the aqueous cleavage of the Si-Br bond of Si(SiH3)3-Br (a cluster model of silicon after a halogen's etch) by water (helped by H3PO4) (3 further explicit waters, etchant at 1 mol/L, associative path) was studied in LC-ωPBE-D3(BJ)/SMD//B3LYP-D4 (remark: this method missed its lab check; the change with temperature is unreliable; rough, as its top isn't a saddle), where its log10 of the reaction rate per bond in 1/s from the Eyring equation at 80 °C with 1 M etchant equals 5.7 and its log10 of the reaction rate per bond in 1/s from the Eyring equation at 160 °C with 1 M etchant equals 5.4.
Within PBEsol on r2SCAN geometries, Fe on In's site at the antiphase boundary on (110) in InAs in #216 (after a lateral shift from the ideal structure, charge state 0) (remark: not checked against measurements; the reference site may not be converged) is found to have a segregation energy at the site closest to the fault plane (negative = bound) of 0.107 eV and a segregation energy at the lowest-energy site near the fault (negative = bound) of -0.029 eV.
the reaction of [Co(H2O)6]²⁺ with C3H3NS in water to give [Co(C3H3NS)(H2O)5]²⁺ and H2O (ligand, in any protonation state: thiazole) was studied in r2SCAN-D4/SMD//B3LYP-D4 with 12 explicit outer waters (remark: the same calculation in ωB97M-V/SMD missed its lab check; the method's mean absolute error on like measurements is 1.9 log units), where its log₁₀ K_bind (25 °C) equals 4.6.
Within r2SCAN+rVV10, the etch step (*O)3Si(OH) + HCl(g) → (*O)2SiCl(OH) + *OH (HCl breaking the Si-O back bond) on amorphous SiO2 with 1.4 free OH per nm² (at the Si that starts bonded to O at 1.62, O at 1.64, O at 1.64 and O at 1.66 Å, whose 1.66 Å bond breaks, 1.45 nm² cell) (remark: not checked against measurements; one patch of a glass that a learned potential made; one site of one small amorphous model; the surface is metastable, as it has a lower form) is found to have an E_ads of the reactant (negative if bound) of -0.50 eV.
An H atom (of a hydroxyl; nearest O at 0.994 and 1.71 Å; its O has Zn at 2.09 Å (which has 5 O), In at 2.18 Å (6 O), In at 2.34 Å (6 O)) at interstitial H (charge +1; as a hydroxyl; nearest metals Zn at 2.3 Å, In at 2.6 Å, In at 2.6 Å, Zn at 2.6 Å and In at 3.0 Å) in amorphous indium gallium zinc oxide with an atomic ratio of In:Ga:Zn = 4:2:3 was studied in LAK on r2SCAN geometries (remark: such values missed their lab check, which had only other elements; a learned potential made the glass; the structure isn't a minimum in HSE06; includes a lasting rearrangement of the glass), where its ²H QCC (C_Q) equals 0.206 MHz and its electric field gradient asymmetry parameter equals 0.06.
the process GaH2I(g) + e⁻ → GaH2(g) + I⁺(g) + 2e⁻ was studied in PBE0-D3(BJ)//ωB97X-D3(BJ) (remark: not checked against measurements), where its thermochemical reaction threshold ΔE(0 K) equals 13.65 eV.
Within rev-vdW-DF2, the (111) surface of TiSi in Pnma (outer planes as cut: Ti/Si/Ti/Ti at depths of 0.0/0.1/0.4/0.7 Å, axes: 6.5 × 3.6 × 5.0 Å) (remark: not checked against measurements) is found to have a WF of 4.13 eV.
Cl_i in amorphous In2O3 (site where it relaxes to chloride at q = -1, with Cl–In bonds of 2.56 and 2.97 Å, Fermi level at the CBM, referenced to ½Cl2) was studied in HISS (remark: a learned potential made the glass; not checked against measurements; one site in one model), where its E^f (q = -1) equals -0.85 eV.